r2SCAN gives ScTi (Pmmn) an average Bader volume of Sc of 18.4 Å3 and an average Bader volume of Ti of 23.4 Å3.
r2SCAN gives Ba2Ni4InSn (P-3m1) an average Bader volume of Ba of 29.9 Å3, an average Bader volume of Ni of 18.6 Å3, an average Bader volume of In of 25.1 Å3 and an average Bader volume of Sn of 27.4 Å3.